DFT results

* CaLi2Rb2Se4Zn (C222): r2SCAN (remark: without LO-TO splitting) ω_max(Γ) 400 cm^-1
* LiNOZr (Pmmn): r2SCAN orientationally averaged electronic relative permittivity εr,∞ 5.941, mean long-wavelength refractive index 2.438
* As4BeGe2Mg (I-4): SOGGA11 hole conductivity effective mass (directional harmonic mean) 0.179 m₀
* RbBaSrO6Br (R3m), on the lattice of RbBaSrO6I: HSE06 computed band gap 2.54 eV
* As4Ga2In5P3 (R3m): AK13 electron band mass 0.10 m₀
* cinnabar (HgS) (P3221), -0.75% uniaxial strain along [0001]: HSE06+D3(BJ) computed lowest direct bandgap 2.322 eV [experiment: unstrained HgS (cinnabar (alpha), P3121): band gap = 2.1 eV (direct)]
* MoPt (Pmma), +0.5% uniaxial strain along [001]: PET-MAD-S 1.6 (machine-learned potential) softest optical mode frequency at q = 0 (negative if unstable) 90.09 cm^-1
* ordered ZrAl0.5In0.5 (Pmmm): HSE06 average volume per atom 20.5 Å³/atom